[r²SCAN+rVV10//rev-vdW-DF2] the reaction CH4* → CH3* + H* on Ir(211) (remark: the same calculation in rev-vdW-DF2 missed its lab check): forward barrier Ea,fwd, referenced to the adsorbed reactant = 0.22 eV, ETS relative to the gas-phase reactant = -0.14 eV
[r²SCAN+rVV10] non-crystalline Si3N4 with surface concentrations [NH2] = 4.3 nm⁻² and [NH] = 4.3 nm⁻², etch step (*N)2SiF2 + HF(g) + H2O(g) → (*N)SiF3 + *NH + H2O(g) (HF breaking the Si-N back bond, with H2O as the proton's relay; once the site has reacted with 1 HF), at the Si that starts bonded to F at 1.59, F at 1.61, N at 1.73 and N at 1.75 Å, whose 1.73 Å bond breaks, 1.16 nm² cell (remark: one patch of a glass that a learned potential made; one site of one small amorphous model; the surface is metastable, as it has a lower form; so low a frequency is only rough): transition-state imaginary frequency ν‡ (lower limit) = 137 1/cm
[ωB97X-D3(BJ)] gaseous Al(C5Me5)Me2⁻, doublet, rearranged, anion of: dimethyl(pentamethylcyclopentadienyl)aluminium (remark: the ion is at best metastable): Hirshfeld charge on Al = 0.20 e, Hirshfeld Nα − Nβ for the Al atom = 0.64
[ωB97X-D3(BJ) (ωB97X-V for some structures)] the reactant complex of the gas-phase abstraction Ni(acac)2 + Cl → Ni(CH3C(O)CHC(CH2)O)(acac) + HCl, quartet; acac: acetylacetonate (remark: a ground state's spin is unsure): molar entropy at 298 K and 1 bar referenced to the isolated reactants = -127.9 J/(mol K)
[r²SCAN + spin-orbit coupling + Boltzmann transport with a constant relaxation time] 1T-Ta2CS2 (P-3m1), r2SCAN structure (remark: the same calculation in r2SCAN missed its lab check on Hall coefficients for a constant mean free path; without dispersion, so weakly bound layers or chains may lie too far apart; the mean Hall coefficient's sign depends on the scattering that is assumed; so anisotropic that a polycrystal's value can lie far from the mean; numerically unsure, as it hardly conducts in one direction): weak-field ordinary Hall coefficient at 295 K with the magnetic field along the a axis = 2.61 ×10⁻¹⁰ m³/C, RH (ordinary, B → 0, B ∥ c, T = 295 K, negative if electron-like) = -1.91 ×10⁻¹⁰ m³/C, direction-averaged ordinary low-field Hall coefficient RH at 295 K (negative for electrons) = 1.10 ×10⁻¹⁰ m³/C
[HSE06 ΔSCF on r²SCAN+rVV10 geometries] silanol-terminated SiO2 (α-cristobalite, (101) face) with 4.9 single ≡Si–OH sites per nm², N atom (in C4H11N2, which has no bond to the surface; bonded to H and 2 C; donating an H bond to O; N-C 1.32 to 1.46 Å) of reacted N,N'-dimethylacetamidine (turned into C4H11N2 (with H from the slab, with no bond to the surface)), coverage 0.61 per nm² (remark: not checked against measurements; other products may be lower): core-level N 1s binding-energy shift (relative to N bonded to H and 2 C in gaseous HMe-amd) = 0.72 eV
[r²SCAN+rVV10] hydroxylated monoclinic HfO2(-111) with 2.3 terminal and 2.3 bridging OH/nm², reaction O-H* + GaEt3 → O-GaEt2* + C2H6 (first ligand exchange), 1.31 nm² cell (remark: this method missed its lab check on barriers; a higher saddle may lie on the way; includes a rearrangement after desorption; other bonds change too): Ea,overall incl. desorption (largest energy increase from any state to a later one) = 0.78 eV
[r²SCAN+rVV10] atomic O adsorbed on fluorinated β-Ga2O3(010), with 2.9 terminal F and 8.7 bridging F per nm², coverage 0.73 per nm² (remark: the surface is metastable, as it has a lower form; a bond of the surface opens): net Bader charge of the adsorbate = -0.56 e, adsorption-induced vacuum level shift = 0.53 eV, absolute value of the Hirshfeld magnetic moment on the adsorbate = 0.00 μB